DFT results

| crystal | system | functional | remark | E<sub>removal</sub> (easiest site found, any ligands from the surface) [eV] |
|---|---|---|---|---|
| α-quartz SiO<sub>2</sub>(0001) with 9.7 F per nm², after replacing 2.8 O per nm² by 2 F each | removal of one surface atom as SiF4(g), 1.44 nm² cell | RPBE//r2SCAN+rVV10 | not checked against measurements; an upper bound | 0.90 |
| bare Nb(110) following oxygen adsorption, 19.6 × 10¹⁴ cm⁻² O added | removal of one surface atom as NbO2(g), 0.92 nm² cell | r2SCAN+rVV10 | not checked against measurements; a rebuilt layer, which a real surface needn't reach; an upper bound | 10.19 |
| reconstructed clean β-Si<sub>3</sub>N<sub>4</sub>(0001) surface after replacement of 1.3 N atoms per nm² with 3 Br each | removal of one surface atom as SiBr4(g), 1.50 nm² cell | rev-vdW-DF2//r2SCAN+rVV10 | not checked against measurements; a rebuilt layer, which a real surface needn't reach; an upper bound | 9.17 |
| HCl-adsorbed hydroxylated hexagonal La<sub>2</sub>O<sub>3</sub>(0001) (6.7 HCl nm⁻², rearranged OH termination) | removal of one surface atom as H2O(g), 1.20 nm² cell | HSE06//r2SCAN+rVV10 | not checked against measurements; a rebuilt layer, which a real surface needn't reach; an upper bound | 1.62 |
| fluorinated monoclinic HfO<sub>2</sub>(001) at 7.6 bridging F per square nanometre, following adsorption of 3.8 HF per square nanometre | removal of one surface atom as HfF4(g), 1.05 nm² cell | RPBE//r2SCAN+rVV10 | not checked against measurements; an upper bound; the starting surface has a lower form | 2.55 |
| HF-covered buckled-dimer Si<sub>0.5</sub>Ge<sub>0.5</sub>(100)-p(2×2) (4.9 HF per nm², starting from the bare surface) | removal of one surface atom as GeF4(g), 1.23 nm² cell | HSE06//r2SCAN+rVV10 | not checked against measurements; a rebuilt layer, which a real surface needn't reach; an upper bound; one random arrangement of the alloy | 6.64 |
| 4H-SiC(000-1)–H (one H per topmost C) after I substitution at 9.2 sites per nm² | removal of one surface atom as CI4(g), 0.98 nm² cell | r2SCAN+rVV10 | not checked against measurements; an upper bound; on the hexagonally stacked one of this polytype's two terraces; this coverage is unstable against its neighbours, or a lower structure was missed | 0.37 |
| bare Pd(100) following chlorine adsorption, 13.2 × 10¹⁴ cm⁻² Cl added | removal of one surface atom as PdCl2(g), 1.21 nm² cell | RPBE//r2SCAN+rVV10 | not checked against measurements; a rebuilt layer, which a real surface needn't reach; an upper bound; its electronic state is in doubt; r2SCAN+rVV10's magnetism here may be an artefact | 1.52 |
| germanium (100)-(2×1) with a single hydrogen on each dimer atom, after adsorbing 0.8 HCl per square nanometre | removal of one surface atom as GeH2(g), 1.28 nm² cell | r2SCAN+rVV10 | not checked against measurements; a rebuilt layer, which a real surface needn't reach; an upper bound | 3.99 |
| GaN(10-10) whose top Ga and N atoms carry one OH and one H respectively, after adsorbing 6.1 HCl per nm² | removal of one surface atom as GaCl3(g), 0.99 nm² cell | RPBE//r2SCAN+rVV10 | not checked against measurements; a rebuilt layer, which a real surface needn't reach; an upper bound | 0.28 |
| bare Ru(10-10) following hydrogen adsorption, 2.2 × 10¹⁴ cm⁻² H added | removal of one surface atom as Ru(g), 0.92 nm² cell | r2SCAN+rVV10 | not checked against measurements; an upper bound; its electronic state is in doubt; r2SCAN+rVV10's magnetism here may be an artefact | 7.95 |